Simulation summary

single Cl-for-O substitution in a low-density model of amorphous InGaZnO$_4$ at 4.75 g/cm³, oxygen site, original nearest neighbors: Ga 1.82 Å, In 2.06 Å, In 2.11 Å; hybrid DFT (HSE06) (remark: a learned potential made the glass; not checked against measurements; one site in one model; a lower form of another sort isn't counted); reaction energy for filling the oxygen vacancy with ½Cl$_2$ (charge state 0 → +1, Fermi level at the CBM, negative if favorable): -1.11 eV; reaction energy for filling the oxygen vacancy with ½Cl$_2$ (charge state +2 → +1, Fermi level at the CBM, negative if favorable): -1.66 eV